Compound  Case  Method  Remark  Relative resistivity change in a transverse magnetic field (orbital effect, averaged over three axes, B times mean free path of 100 T nm) [%]  Relative resistivity change in a transverse magnetic field (orbital effect, averaged over three axes, B times mean free path of 1000 T nm) [%]  Longitudinal orbital magnetoresistance Δρ/ρ at Bℓ = 100 T nm, averaged over three axes [%]  Longitudinal orbital magnetoresistance Δρ/ρ at Bℓ = 1000 T nm, averaged over three axes [%]
ThCr2Si2-type LaIr2Si2  relaxed using the r2SCAN functional  LAK + Boltzmann transport with a constant mean free path  not checked against measurements  0.35  16  0.18  11